compound & theory & result \\
\hline
CH$_{3}$N(CH$_{2}$)CH$_{2}$* on Mo(110) & rev-vdW-DF2 & shortest C-Mo distance (adsorbate C, surface Mo) 2.29 Å; shortest N-Mo distance (adsorbate N, surface Mo) 2.15 Å; longest C-N bond length in the adsorbate 1.47 Å \\
CNH$_{2}$ adsorbed on the Mo/N-terminated (001) surface of β-Mo$_{2}$N & rev-vdW-DF2 & shortest C-Mo distance (adsorbate C, surface Mo) 2.16 Å; shortest N-Mo distance (adsorbate N, surface Mo) 2.25 Å; C–N bond length in the adsorbate 1.46 Å; N–H bond length in the adsorbate 1.02 Å \\